First-principles data

At the DFT-HSE06 level, trigonal AgMn2Br6 (#162) shows a calculated VBM–CBM gap of 0.00 eV. According to DFT-r2SCAN, orthorhombic LaIrPtIn5 (#44) has an Ir–In nearest-neighbor distance of 2.66 Å, a Pt–In nearest-neighbor distance of 2.67 Å and a La–Ir nearest-neighbor distance of 3.23 Å.